bare Mo(110), band of the in-plane vibration of H bonded to three Mo (mixed with the up-and-down vibration of H bonded to three Mo; the higher in wavenumber of 2 such; one mode per cell) at the reacting site before the step F* + H* → HF (earlier: HF dissociates at a bond to H), 1.1 nm² cell
functional: r2SCAN+rVV10
proportion of the band due to the named motion: 73 %

intermediate in the aqueous cleavage of the In-As bond of InCl2(H2O)-AsH2 (a cluster model of InAs) by water, 3 further explicit waters, in pure water, hydrolysis; at this point: with the bond whole and no new group other than water on the metal
functional: B3LYP-D4/C-PCM
In(central)–As(leaving) bond length: 2.776 Å

a-InGaZnO (In:Ga:Zn = 1:1:4), O atom (of a hydroxyl; neighbours Zn at 1.96 Å (which has 4 O), Zn at 2.01 Å (4 O), In at 2.36 Å (5 O); H at 0.980 Å; 0.98 Å from the defect) at interstitial H (charge +1; as a hydroxyl; nearest metals Zn at 2.3 Å, Zn at 2.4 Å, Zn at 2.5 Å, Zn at 2.6 Å and In at 2.7 Å)
functional: DFT-r2SCAN
remark: such values missed their lab check; a learned potential made the glass
¹⁷O quadrupolar coupling constant C_Q: -5.17 MHz
electric-field-gradient (EFG) asymmetry η: 0.14

an extra Sn atom in amorphous SiO2, charge +2, Fermi level at mid-gap, mean over cells' lowest sites
functional: PBEsol on r2SCAN geometries
remark: not checked against measurements; a learned potential made the glass
formation energy in the Sn-rich limit (bulk Sn reference): 2.73 eV
solution energy relative to a free tin atom: -0.84 eV

amorphous Ga-Zn oxide (Ga:Zn = 1:2), O atom (neighbours Zn at 1.89 Å (which has 3 O), Zn at 2.01 Å (4 O), Zn at 2.07 Å (4 O), Ga at 2.08 Å (4 O); 2.62 Å from the defect) at an O vacancy (charge +1; the missing O was bonded to 1 Ga and 3 Zn; nearest metals Ga at 1.9 Å, Zn at 2.2 Å, Zn at 2.3 Å, Zn at 2.5 Å and Zn at 3.5 Å)
functional: DFT-r2SCAN
remark: not checked against measurements; a learned potential made the glass; it may ionize in a larger cell; this form is never the stable one in HSE06
A_iso(¹⁷O): -116 MHz
principal ¹⁷O hyperfine coupling constant of smallest magnitude: -107 MHz
intermediate-magnitude principal value of the ¹⁷O hyperfine tensor: -107 MHz
¹⁷O hyperfine tensor eigenvalue of greatest magnitude: -133 MHz

amorphous SiO2 with 4.1 OH per nm², B atom (bonded to 3 F, and to O of the surface) of intact adsorbed BF3, coverage 0.69 per nm²
functional: HSE06 ΔSCF on r2SCAN+rVV10 geometries
remark: not checked against measurements; one small patch, and a learned potential made the glass; the surface is metastable, as it has a lower form; at best metastable, as a reacted form is lower
E_B(B 1s) − E_B(B 1s of B bonded to 3 F in gas-phase BF3): -2.24 eV

bare non-crystalline InGaZnO4, surface O atom (bonded to Ga and In, and to Ga of the adsorbate; 0.2 Å below the adsorbate-free surface's top heavy atom) beside reacted GaMe3 (split into C2H6Ga (on O) and CH3 (on Ga)), adsorbed at a surface density of 0.86 × 10¹⁴ per cm²
functional: r2SCAN+rVV10
remark: one small patch, and a learned potential made the glass; other products may be lower
d_O-Ga: 1.85 Å
d_O-In: 2.08 Å
substrate–adsorbate bond distance d(O–Ga): 1.93 Å

ZnSe (#216), undissociated 60° dislocation, Burgers vector 1/2⟨110⟩, line along ⟨110⟩, glide plane (111), core structure: glide set, with a 5/7 ring and a single period, dipole array with cores 20 Å apart
functional: DFT-r2SCAN
remark: not checked against measurements
shortest Zn-Se bond length at the Zn core: 2.39 Å
d_max(Zn–Se) at the Zn core: 2.69 Å
d(Zn-Zn) at the Zn core: 2.32 Å

amorphous Al2O3 with an unpassivated surface, reaction Al* + 3 HCOOH(g) → Al vacancy holding 3 H + Al(HCOO)3(g) at a top Al atom (originally bonded to 3 O), surface unit cell of 1.11 nm²
functional: r2SCAN+rVV10
remark: this method missed its lab check on which materials etch; one patch of a glass that a learned potential made
net reaction energy per atom removed: -2.95 eV

surface-bound Ru(c-C(CH2CH3)CCHCHCH) on Ru (10-15)
functional: rev-vdW-DF2
shortest Ru_ads–Ru_surf distance: 2.47 Å
minimum adsorbate–surface C–Ru distance: 2.15 Å
longest intra-adsorbate C-C bond length: 1.52 Å
intra-adsorbate Ru–C bond length: 2.08 Å

isolated system of one neutral carbon atom and one neutral lutetium atom, lowest state found, E(AB) − E(A) − E(B)
functional: scalar-relativistic MP2
remark: not checked against measurements
potential energy of interaction with the atoms 1.2 Å apart: 11.96 eV
potential energy of interaction with the atoms 1.4 Å apart: 2.369 eV
potential energy of interaction with the atoms 1.5 Å apart: 0.089 eV
potential energy of interaction with the atoms 1.6 Å apart: -1.283 eV

VSi2 (P6222), free-standing 0.74 nm thick (10-10) film, 11 atomic layers, both faces Si-terminated and cut 0.64 Å above the next Si layer
functional: DFT-r2SCAN
remark: this method missed its lab check on elements' work functions
work function: 4.40 eV